Calculations on RhIrB (space group Pnma) with r2SCAN meta-GGA yield a volume of 11.6 Å³ per atom.